InB₂N₃ (P6₃/m) / HSE06 / theoretical energy gap 3.12 eV
Pb₂NbO₄ (I4/mmm) / PBEsol+DMFT / maximum dynamically screened moment of a d shell in the paramagnetic state 0.157 μB / maximum short-time (τ = 0) d-shell moment 1.409 μB / quasiparticle mass enhancement factor m*/mb 1.079
Y3ScIn4O12 (Pm) / r2SCAN / electron band mass 0.40 m₀
Ni₅Al (Pmmn) / r2SCAN / heat of formation -0.25 eV per atom